Computed values

compound & system & functional & remark & result \\
\hline
CH3C(CH2)C(C)CH2 adsorbed on Ru(10-15) & - & RPBE//rev-vdW-DF2 & the same calculation in rev-vdW-DF2 missed its lab check & E$_f$ (vs. CH$_4$(g), H$_2$(g)) 5.81 eV \\
Mo adatom bearing a cyclic C(CH$_2$CH$_2$)CHCHCHCH ligand on Mo(110) & - & rev-vdW-DF2 & this method missed its lab check & formation energy relative to Mo(s), CH$_4$(g) and H$_2$(g) 5.91 eV \\
OH on tetragonal WSi$_2$(112) with Si termination & - & optB88-vdW//rev-vdW-DF2 & the same calculation in rev-vdW-DF2 missed its lab check & E$_f$ (vs. H$_2$O(g), H$_2$(g)) -1.45 eV \\
V_O in a-In-Ga-O (In:Ga = 3:1) & site-averaged, Fermi level at the conduction band minimum (n-type limit), ½O$_2$ reference & HSE06 & a learned potential made the glass; not checked against measurements & energy required to form the defect in charge state +2 2.57 eV \\
extra H atom at an interstitial site near the amorphous Al$_2$O$_3$/amorphous InGa$_3$Zn$_2$O$_8$ interface & 0.6 Å from interface 1 in a-InGa$_3$Zn$_2$O$_8$, bonded to 1 O for q = +1 and to 1 Zn for q = -1, E$_F$ at the VBM of a-InGa$_3$Zn$_2$O$_8$, relative to H$_2$ molecules & HSE06 & one site in one model; its depth differs with its charge; not checked against measurements & formation energy of the +1 charge state -3.33 eV \\
RhCl(PF3) adsorbed on Rh(111) & - & RPBE//rev-vdW-DF2 & the same calculation in rev-vdW-DF2 missed its lab check & formation energy E$_f$ with respect to solid rhodium and gaseous HCl, HF, PH$_3$ and H$_2$ -1.84 eV \\
HfNI$_2$ adsorbate on the Hf/N-terminated HfN(100) facet & - & optB88-vdW//rev-vdW-DF2 & the same calculation in rev-vdW-DF2 missed its lab check; the program warned about an electronic state & formation energy relative to Hf(s), HI(g), NH$_3$(g) and H$_2$(g) -5.92 eV \\
a-InGaZnO (In:Ga:Zn = 2:2:1) with one O atom replaced by N & oxygen position formerly bound to gallium (1.86 Å) and indium (2.09, 2.23 Å), electron chemical potential at the CBM, atomic references ½N$_2$ and ½O$_2$ & HISS & a learned potential made the glass; not checked against measurements, and a related check on crystals missed; one site in one model; includes a lasting rearrangement of the glass & energy required to form the defect in charge state +1 6.32 eV \\
Al-terminated Al$_3$Ta(110) with an adsorbed Si atom & - & RPBE//rev-vdW-DF2 & the same calculation in rev-vdW-DF2 missed its lab check & E$_f$ (vs. SiH$_4$(g), H$_2$(g)) 0.52 eV \\
O_i in a-In-Ga-Zn-O (In:Ga:Zn = 5:1:3) & at a site where it rests at charge 0 as a peroxide ion, with O bonded to Zn at 2.02 Å, Zn at 2.03 Å, In at 2.40 Å, and O bonded to In at 2.13 Å, In at 2.14 Å, Fermi level at the conduction band minimum, against ½O2 & HISS & a learned potential made the glass; not checked against measurements, and a related check on crystals missed; a single hole may be bound too weakly; one site in one model; includes a lasting rearrangement of the glass & energy required to form the defect in charge state -1 0.12 eV \\
O-site Cl dopant in low-density a-InGaZnO$_4$ (4.75 g/cc) & O site with d(O–Ga) = 1.88 Å, d(O–In) = 2.10, 2.22 Å and d(O–Zn) = 2.48 Å in the defect-free cell, ε$_F$ at CBM, μ = ½E(Cl$_2$) and ½E(O$_2$) & HSE06 & a learned potential made the glass; not checked against measurements; one site in one model; may include the glass's own relaxation; includes a lasting rearrangement of the glass & energy required to form the defect in charge state -1 1.94 eV \\
Sc(C$_2$H$_5$)Br$_2$ adsorbate on the Al/Sc-terminated Al$_3$Sc(111) facet & - & rev-vdW-DF2 & this method missed its lab check & formation energy relative to Sc(s), HBr(g), CH$_4$(g) and H$_2$(g) -4.23 eV \\